Computed values

Formula; Case; Functional; Remark; NQCC C_Q for Ga-71 [MHz]
amorphous oxide with a metal composition of In:Ga:Zn = 3:1:1; Ga atom (bonded to 4 O at 1.84 to 1.88 Å), defect-free, quenched sample 3; r²SCAN with semicore states; "such values missed their lab check; a learned potential made the glass"; -18.6